Computed values

Task: estimate the transition-state theory on r²SCAN+rVV10 result for RuO4 adsorbed on adsorbate-free amorphous Al2O3 (surface cell area 1.11 nm², p = 10 Pa) (remark: one patch of a glass that a learned potential made).
Answer: log10 of the equilibrium fractional coverage by the intact molecule, ignoring reactions (250 °C) 0.0

Task: estimate the transition-state theory on r²SCAN+rVV10 result for diethyl sulfide adsorbed on a-SiO2 with an OH site density of 4.1 sites/nm² (surface cell area 1.45 nm², p = 10 Pa) (remark: not checked against measurements; one patch of a glass that a learned potential made; the slab has a lower form).
Answer: log10 of the equilibrium fractional coverage by the intact molecule, ignoring reactions (250 °C) -3.4

Q: What does transition-state theory on r²SCAN+rVV10 give for (ethylcyclopentadienyl)(pyrrolyl)ruthenium adsorbed on a full inhibitor layer of aniline (bound by aniline → C6H6N* + ½ H2; 1.9 per nm²) on clean Ru(0001) (surface cell area 1.57 nm², p = 10 Pa) (remark: not checked against measurements; the inhibitors move aside, over an unknown barrier; with estimated vibrations)?
A: The log10 of the equilibrium fractional coverage by the intact molecule, ignoring reactions (250 °C) is 0.0.

Q: What does transition-state theory on ωB97M-V//r²SCAN+rVV10 give for H2O adsorbed on a full inhibitor layer of trimethoxy(propyl)silane (bound by Si(nPr)(OMe)3 + H* → SiC5H13O2* + CH4O; 2.0 per nm²) on a-TiO2 with an OH site density of 4.1 sites/nm² (surface cell area 1.46 nm², p = 10 Pa) (remark: r2SCAN+rVV10 missed its lab check on layers' densities and losses; one patch of a glass that a learned potential made; the reference surface relaxed to a lower form)?
A: The log10 of the equilibrium fractional coverage by the intact molecule, ignoring reactions (250 °C) is -3.9.

Task: estimate the transition-state theory on ωB97M-V//r²SCAN+rVV10 result for H2O adsorbed on a full inhibitor layer of trichloro(propyl)silane (bound by Si(nPr)Cl3 + H* → SiC3H7Cl2* + HCl; 2.5 per nm²) on amorphous HfO2 with 6.7 OH per nm² (1.19 nm² cell, gas at 10 Pa) (remark: r2SCAN+rVV10 missed its lab check on layers' densities and losses; one patch of a glass that a learned potential made).
Answer: log10 of the equilibrium fractional coverage by the intact molecule, ignoring reactions (250 °C) -4.6

Q: What does transition-state theory on r²SCAN+rVV10 give for (cyclopentadienyl)tris(dimethylamido)hafnium adsorbed on a full inhibitor layer of 1,3-dimethylimidazol-2-ylidene (bound by IMe → C5H7N2* + ½ H2; 3.4 per nm²), less one molecule per cell, on clean Cu(111) (surface cell area 1.48 nm², p = 10 Pa) (remark: not checked against measurements; with estimated vibrations)?
A: The log10 of the equilibrium fractional coverage by the intact molecule, ignoring reactions (250 °C) is -6.6.

Task: estimate the transition-state theory on r²SCAN+rVV10 result for RuO4 adsorbed on Cu2O(100) slab with 5.6 bridge-bonded OH per nm² (native Cu oxide model) (surface cell area 1.43 nm², p = 10 Pa) (remark: not checked against measurements; an electron probably moves on adsorption).
Answer: log10 of the equilibrium fractional coverage by the intact molecule, ignoring reactions (250 °C) 0.0

Q: What does transition-state theory on optB88-vdW//r²SCAN+rVV10 give for Mo(CO)6 adsorbed on a full inhibitor layer of (dimethylamino)trimethylsilane (bound by SiMe3(NMe2) → SiC5H14N* + ½ H2; 2.0 per nm²), less one molecule per cell, on clean W(110) (surface cell area 1.48 nm², p = 10 Pa) (remark: not checked against measurements; with estimated vibrations)?
A: The log10 of the equilibrium fractional coverage by the intact molecule, ignoring reactions (250 °C) is -7.5.

Task: estimate the transition-state theory on optB88-vdW//r²SCAN+rVV10 result for HfCl4 adsorbed on a full inhibitor layer of trimethoxy(propyl)silane (bound by Si(nPr)(OMe)3 → SiC5H13O2* + CH2O* + ½ H2; 2.0 per nm²), less one molecule per cell, on bare Mo(110) (1.54 nm² cell, gas at 10 Pa) (remark: not checked against measurements; it binds more strongly between the inhibitors; with estimated vibrations).
Answer: log10 of the equilibrium fractional coverage by the intact molecule, ignoring reactions (250 °C) 0.0

Q: What does transition-state theory on optB88-vdW//r²SCAN+rVV10 give for MoF6 adsorbed on a full inhibitor layer of bis(dimethylamino)dimethylsilane (bound by SiMe2(NMe2)2 → SiC4H12N* + C2H6N*; 1.1 per nm²), less one molecule per cell, on clean (100) surface of TiN (surface cell area 1.78 nm², p = 10 Pa) (remark: not checked against measurements; with estimated vibrations)?
A: The log10 of the equilibrium fractional coverage by the intact molecule, ignoring reactions (400 °C) is 0.0.

Q: What does transition-state theory on rev-vdW-DF2//r²SCAN+rVV10 give for tricarbonyl(trimethylenemethane)ruthenium adsorbed on a full inhibitor layer of bis(dimethylamino)dimethylsilane (bound by SiMe2(NMe2)2 + H* → SiC4H12N* + C2H7N; 2.0 per nm²) on (0001) surface of β-Si3N4 with 6.0 OH and 6.0 NH groups per square nanometre (surface cell area 1.50 nm², p = 10 Pa) (remark: not checked against measurements; the slab has a lower form; with estimated vibrations)?
A: The log10 of the equilibrium fractional coverage by the intact molecule, ignoring reactions (250 °C) is -11.1.

Task: estimate the transition-state theory on r²SCAN+rVV10 result for MoCl5 adsorbed on a full inhibitor layer of acetic acid (bound by AcOH + OH* → C2H3O2* + H2O; 5.7 per nm²) on wurtzite CoO(0001) with 5.7 bridging OH per nm² (a model of native cobalt oxide) (surface cell area 1.40 nm², p = 10 Pa) (remark: not checked against measurements; its electronic state is in doubt; the adsorbed precursor is ionized, so this holds only at about one per cell; with estimated vibrations).
Answer: log10 of the equilibrium fractional coverage by the intact molecule, ignoring reactions (400 °C) -6.4

Task: estimate the transition-state theory on r²SCAN+rVV10 result for trichloro(cyclopentadienyl)hafnium adsorbed on a-Ta2O5 with an OH site density of 4.7 sites/nm² (surface cell area 1.27 nm², p = 10 Pa) (remark: not checked against measurements; includes a surface proton's move; one patch of a glass that a learned potential made; the slab has a lower form).
Answer: log10 of the equilibrium fractional coverage by the intact molecule, ignoring reactions (250 °C) 0.0

Task: estimate the transition-state theory on ωB97M-V//r²SCAN+rVV10 result for SiCl4 adsorbed on Si(110), with one H on each top Si atom (1.25 nm² cell, gas at 10 Pa) (remark: not checked against measurements).
Answer: log10 of the equilibrium fractional coverage by the intact molecule, ignoring reactions (250 °C) -8.9

Q: What does transition-state theory on HSE06-D3(BJ)//r²SCAN+rVV10 give for Mo(C6H6)2 adsorbed on a-WO3 with 4.1 OH/nm² (W native oxide model) (surface cell area 1.46 nm², p = 10 Pa) (remark: not checked against measurements; a structure isn't fully relaxed; an electron probably moves on adsorption; its electronic state is in doubt; may be too low, as electrons probably enter the slab's coarsely sampled conduction band; one patch of a glass that a learned potential made; the adsorbed molecule is an ion)?
A: The log10 of the equilibrium fractional coverage by the intact molecule, ignoring reactions (250 °C) is -0.4.

Q: What does transition-state theory on r²SCAN+rVV10 give for bis(ethylcyclopentadienyl)ruthenium adsorbed on a full inhibitor layer of aniline (bound by aniline → C6H6N* + ½ H2; 2.0 per nm²) on clean Co(0001) (surface cell area 1.47 nm², p = 10 Pa) (remark: not checked against measurements; the inhibitors move aside, over an unknown barrier; with estimated vibrations)?
A: The log10 of the equilibrium fractional coverage by the intact molecule, ignoring reactions (250 °C) is -6.8.